Crystal & Space group & Case & Theory & Formation energy with Fermi level at valence band top (charge +1) [eV] & Formation energy with Fermi level at valence band top (charge 0) [eV] & Formation energy with Fermi level at valence band top (charge -1) [eV] \\
\hline
Ba3As14 & P21/c & S on As's site, site 4e at 0.39 0.56 0.82, in the growth that favours it most & r²SCAN+rVV10 with HSE06 band edges & 0.67 & 1.60 & 2.95 \\
ordered Mg0.5Hg0.5SiP2 & I-4 & Li substitutional on Hg (LiHg), Δμ at the growth limit of lowest defect ΔHf & r²SCAN with HSE06 band edges & 1.80 & 1.35 & 1.40 \\